DFT results

Q: What does r²SCAN give for the Pd4As (001) surface in P-42_1c, no. 114 (8.5 Å thin film)?
A: The calculated band gap Eg is 0.00 eV.